Simulation summary

[r²SCAN+rVV10] Ti3NiN [I4/mcm]: average volume per atom = 12.9 Å³/atom
[DFT-PBE] Na7Cd [Fm-3m]: average volume per atom = 33.5 Å³/atom